Hf₂CSb (No. 194) was studied in PET-OMat-S (machine-learned potential), where its minimum optical phonon frequency ω_min at the Γ point (imaginary modes negative) equals 56.12 1/cm.
Al₂SrGe₂O₈ (No. 147) was studied in DFT (PBEsol), where its minimum optical phonon frequency ω_min at the Γ point (imaginary modes negative) equals 84.01 1/cm.
Within DFT (PBEsol), In₂Sr₂O₅ (No. 12) is found to have a minimum optical phonon frequency ω_min at the Γ point (imaginary modes negative) of 102.2 1/cm.
Within DFT (PBEsol), Mg2Cd3SeTe4 (R3m) is found to have a minimum optical phonon frequency ω_min at the Γ point (imaginary modes negative) of 19.88 1/cm.
Within DFT (PBEsol), Hf2Co2Zn (Immm) is found to have a minimum optical phonon frequency ω_min at the Γ point (imaginary modes negative) of 127.6 1/cm.
AgAuPd (No. 5) was studied in EAM (force field), where its minimum optical phonon frequency ω_min at the Γ point (imaginary modes negative) equals 66.64 1/cm.
Mo₃V₂ (No. 166) was studied in PET-OMAD-S (machine-learned potential), where its minimum optical phonon frequency ω_min at the Γ point (imaginary modes negative) equals 203.5 1/cm.
Cu₃Ag₂F₈ (No. 12) was studied in DFT (PBEsol), where its minimum optical phonon frequency ω_min at the Γ point (imaginary modes negative) equals 39.95 1/cm.
Within DFT (PBEsol), La2Pd6P (R-3m) is found to have a minimum optical phonon frequency ω_min at the Γ point (imaginary modes negative) of 59.56 1/cm.
AuPdV (No. 107) was studied in MACE-MPA-0 (machine-learned potential), where its minimum optical phonon frequency ω_min at the Γ point (imaginary modes negative) equals 82.45 1/cm.
Within DFT (PBEsol), AgScGe (No. 187) is found to have a minimum optical phonon frequency ω_min at the Γ point (imaginary modes negative) of 94.41 1/cm.
Within DFT (PBEsol), CuAgYLa (No. 216) is found to have a minimum optical phonon frequency ω_min at the Γ point (imaginary modes negative) of 60.79 1/cm.
Zr₂CSi (No. 31) was studied in DFT (PBEsol), where its minimum optical phonon frequency ω_min at the Γ point (imaginary modes negative) equals 96.96 1/cm.
CrW₃B₄ (No. 44) was studied in SevenNet-0 (machine-learned potential), where its minimum optical phonon frequency ω_min at the Γ point (imaginary modes negative) equals 49.05 1/cm.
Within DFT (PBEsol), CuAg₃ (No. 166) is found to have a minimum optical phonon frequency ω_min at the Γ point (imaginary modes negative) of 30.99 1/cm.
Within DFT (PBEsol), In₅Ag₄ (No. 12) is found to have a minimum optical phonon frequency ω_min at the Γ point (imaginary modes negative) of 31.17 1/cm.
Within DFT (PBEsol), Sn₂V₄Nb₃ (No. 164) is found to have a minimum optical phonon frequency ω_min at the Γ point (imaginary modes negative) of 89.61 1/cm.
SrO₃ (No. 41) was studied in DFT (PBEsol), where its minimum optical phonon frequency ω_min at the Γ point (imaginary modes negative) equals 58.22 1/cm.
V2NiCu (P4/mmm) was studied in MACE-MPA-0 (machine-learned potential), where its minimum optical phonon frequency ω_min at the Γ point (imaginary modes negative) equals 116.5 1/cm.
ordered Ba₀.₅Sr₀.₅Au₂ (No. 191) was studied in DFT (PBEsol), where its minimum optical phonon frequency ω_min at the Γ point (imaginary modes negative) equals 29.83 1/cm.
La₆GeTe₃S₂ (No. 12) was studied in SevenNet-l3i5 (machine-learned potential), where its minimum optical phonon frequency ω_min at the Γ point (imaginary modes negative) equals 58.61 1/cm.
Ru₂MnAs (No. 225) was studied in DFT (PBEsol), where its minimum optical phonon frequency ω_min at the Γ point (imaginary modes negative) equals 182.6 1/cm.
Ga₆ScY₂ (No. 191) was studied in MACE-MPA-0 (machine-learned potential), where its minimum optical phonon frequency ω_min at the Γ point (imaginary modes negative) equals 39.41 1/cm.
InLaPo₂ (No. 38) was studied in DFT (PBEsol), where its minimum optical phonon frequency ω_min at the Γ point (imaginary modes negative) equals 28.98 1/cm.